Within r2SCAN, C4H14N2O7S2Zn (P-1) is found to have a band gap E_g neglecting spin-orbit coupling (r2SCAN) of 5.17 eV. Within r2SCAN, O4 S1 Te1 (Ima2, No. 46) is found to have a band gap E_g neglecting spin-orbit coupling (r2SCAN) of 3.52 eV. Cu1 Ga1 O8 S2 (C2/m, No. 12) was studied in r2SCAN, where its band gap E_g neglecting spin-orbit coupling (r2SCAN) equals 2.16 eV. Within r2SCAN, Cs8Sb2Se (Immm) is found to have a band gap E_g neglecting spin-orbit coupling (r2SCAN) of 0.85 eV. K2 Na1 O4 Pa1 (P2/m, No. 10) was studied in r2SCAN, where its band gap E_g neglecting spin-orbit coupling (r2SCAN) equals 3.43 eV. Within r2SCAN, Be1 Cd1 S2 (Pna21, No. 33) is found to have a band gap E_g neglecting spin-orbit coupling (r2SCAN) of 3.04 eV. K2 O7 Tl4 (P-31m, No. 162) was studied in r2SCAN, where its band gap E_g neglecting spin-orbit coupling (r2SCAN) equals 0.42 eV. Within r2SCAN, Al1 Ba1 La1 Te4 (P21/m, No. 11) is found to have a band gap E_g neglecting spin-orbit coupling (r2SCAN) of 1.01 eV. Within r2SCAN, As2 Ba3 S7 (C2/c, No. 15) is found to have a band gap E_g neglecting spin-orbit coupling (r2SCAN) of 2.33 eV. Within r2SCAN, KHC5O4S2 (P21/c, No. 14) is found to have a band gap E_g neglecting spin-orbit coupling (r2SCAN) of 0.99 eV. Within r2SCAN, Cl4 F2 K2 Zr1 (C2/m, No. 12) is found to have a band gap E_g neglecting spin-orbit coupling (r2SCAN) of 4.07 eV. Bi1 Rb6 Sb1 (P-6m2, No. 187) was studied in r2SCAN, where its band gap E_g neglecting spin-orbit coupling (r2SCAN) equals 0.33 eV. Within r2SCAN, Cd1 Cl9 Cs3 Hg2 (P-3m1, No. 164) is found to have a band gap E_g neglecting spin-orbit coupling (r2SCAN) of 0.61 eV. Within r2SCAN, Ru4H3BC12O12 (Cm) is found to have a band gap E_g neglecting spin-orbit coupling (r2SCAN) of 2.86 eV. H1 Na4 O5 V1 (Pnma, No. 62) was studied in r2SCAN, where its band gap E_g neglecting spin-orbit coupling (r2SCAN) equals 4.39 eV. Within r2SCAN, Ag6 F8 Zn1 (R-3, No. 148) is found to have a band gap E_g neglecting spin-orbit coupling (r2SCAN) of 0.89 eV. Within r2SCAN, orthorhombic bismuth metasilicate (Cmc21, No. 36) is found to have a band gap E_g neglecting spin-orbit coupling (r2SCAN) of 3.31 eV. Within r2SCAN, K2 Na2 O6 Os1 (C2/m, No. 12) is found to have a band gap E_g neglecting spin-orbit coupling (r2SCAN) of 1.61 eV. B1 Cu1 O2 (I-42d, No. 122) was studied in r2SCAN, where its band gap E_g neglecting spin-orbit coupling (r2SCAN) equals 1.13 eV. B1 Cl4 Fr1 (Pmn21, No. 31) was studied in r2SCAN, where its band gap E_g neglecting spin-orbit coupling (r2SCAN) equals 6.12 eV. As6 Ba1 O24 Zr4 (R-3, No. 148) was studied in r2SCAN, where its band gap E_g neglecting spin-orbit coupling (r2SCAN) equals 5.22 eV. Within r2SCAN, Cl4 Cs1 K2 Li1 (Cmcm, No. 63) is found to have a band gap E_g neglecting spin-orbit coupling (r2SCAN) of 5.81 eV. Within r2SCAN, Cu1 Li1 Te1 (P4/nmm, No. 129) is found to have a band gap E_g neglecting spin-orbit coupling (r2SCAN) of 1.53 eV. C7H6N4O4 (P-1, No. 2) was studied in r2SCAN, where its band gap E_g neglecting spin-orbit coupling (r2SCAN) equals 1.48 eV.